Simulation summary

Q: What does rVV10 give for C7H5NTe5 (space group P-1) (remark: doubtful: the gap is so narrow that the bands may be crossed or inverted)?
A: The calculated band-gap energy is 0.1 eV.

Q: What does HSE12s give for TbPtC₂ (space group Amm2) (+1% uniaxial strain parallel to [100])?
A: The calculated band-gap energy is 0.0 eV.

Q: What does GW (G0W0@HSE06) give for Li₃LaAs₂ (space group P3̄m1)?
A: The calculated band-gap energy is 0.9 eV.

Q: What does r2SCAN give for PbMgS₂ (space group P3m1) (P = 4 GPa)?
A: The calculated band-gap energy is 1.3 eV.

Task: estimate the HSE06+D3(BJ) result for BiAs₅S₂Te₇ (space group Cm).
Answer: calculated band-gap energy 0.6 eV

Task: estimate the HSE06 result for ZrTi₂PdNi₃P₄ (space group Pm) (biaxial ε∥ = +3%, (001) plane).
Answer: calculated band-gap energy 0.0 eV

Task: estimate the HSE06+D3(BJ) result for In₅SbTe₉ (space group P31m).
Answer: calculated band-gap energy 0.0 eV

Task: estimate the SG4 result for C₃H₉ClSi (space group P2₁/m) ((100)-plane biaxial strain: +3%, cell clamped out of plane).
Answer: calculated band-gap energy 5.9 eV